Calculated properties

Formula	Symmetry	Case	Method	Remark	Result
orthorhombic MgSO4	Pmn21, No. 31	neutral vacant oxygen site (site 2 of 3), 24-atom cell, from the pure elements	DFT (PBEsol)	-	formation energy 2.77 eV
orthorhombic BiMoO4	Pnc2, No. 30	neutral antisite bismuth on the molybdenum sublattice, 24-atom cell, from the pure elements	DFT-LDA	doubtful: it includes the strain energy of another functional's geometry	formation energy 1.30 eV
rhombohedral ZnNi2Co	R-3m, No. 166	(11-20) slab, 5.0 Å film	HSE06 hybrid DFT	doubtful: the run may have ended in a false, metastable or unconverged electronic or spin state	density of states within about 0.2 eV of the Fermi level 0.221 states/eV per atom; spin polarisation near the Fermi level -10.43 %; largest spin moment on one atom 2.328 μB
tetragonal AuRhFe2	P4/mmm, No. 123	gallium dopant on a gold site, 1 in 8	DFT (PBEsol)	-	density of states within about 0.4 eV of the Fermi level 0.815 states/eV per atom; spin polarisation near the Fermi level -32.11 %; net spin moment of the cell 51.5 μB; largest spin moment on one atom 2.904 μB
orthorhombic Sn5Mg3O8	Cmm2, No. 35	nanosheet, 1 layer	r2SCAN+D3(BJ)	doubtful	ionization potential 5.21 eV
tetragonal GaCuPt2	P4/mmm, No. 123	-	LDA (VWN)	-	density of states within about 0.4 eV of the Fermi level 0.231 states/eV per atom
SrAgO2	P4/mmm	N substituting for O, 1 in 16	HSE06 hybrid DFT	-	density of states within about 0.4 eV of the Fermi level 0.228 states/eV per atom
tetragonal Ti6CN2	P42/mnm, No. 136	oxygen dopant on a nitrogen site, 1 in 8	DFT (PBEsol)	-	substitution energy -1.56 eV